DFT results

Within r2SCAN, RhZnSi [Pnma, No. 62] (spin-paired calculation) is found to have a bulk modulus B0 of 155 GPa.
NaCaRh₂In₂ [P2₁/m, No. 11] was studied in r2SCAN, where its bulk modulus B0 equals 68 GPa.